Crystal	Symmetry	System	Theory	Remark	Result
Ti₂AlC	P6₃/mmc, #194	V_C–Cl complex, nearest neighbors of Cl: 6 Ti	r2SCAN+rVV10 on rescaled r2SCAN geometries	not checked against measurements	vacancy trapping energy of interstitial chlorine neglecting zero-point energy (positive when trapping is favorable) 2.48 eV; Cl–vacancy binding energy (relative to interstitial Cl, positive for attraction, with r2SCAN ZPE correction) 2.46 eV
Ta₂AlC	P6₃/mmc, #194	V_C–Cl complex, Cl adjacent to 6 Ta and 6 C	r2SCAN meta-GGA	not checked against measurements; a site further from the vacancy may bind it more	vacancy trapping energy of interstitial chlorine neglecting zero-point energy (positive when trapping is favorable) -1.12 eV; ZPE-corrected binding energy of interstitial chlorine to the vacancy (positive for attraction) -1.13 eV
cobalt monosilicide	P2₁3, #198	V_Si–Cl complex, Cl adjacent to 7 Co and 3 Si	r2SCAN+rVV10 on rescaled r2SCAN geometries	not checked against measurements; the small cell strains the interstitial, raising its energy	vacancy trapping energy of interstitial chlorine neglecting zero-point energy (positive when trapping is favorable) 7.07 eV; Cl–vacancy binding energy (relative to interstitial Cl, positive for attraction, with r2SCAN ZPE correction) 7.10 eV
dititanium nitride	P4₂/mnm, #136	V_N–Cl complex, nearest neighbors of Cl: 6 Ti	PBEsol on rescaled r2SCAN geometries	not checked against measurements; the lowest interstitial has a host atom off its site, which may take a high barrier to reach; in the undisturbed crystal it would dissolve less, bind to vacancies more strongly and perhaps move faster	vacancy trapping energy of interstitial chlorine neglecting zero-point energy (positive when trapping is favorable) 2.01 eV; Cl–vacancy binding energy (relative to interstitial Cl, positive for attraction, with r2SCAN ZPE correction) 2.01 eV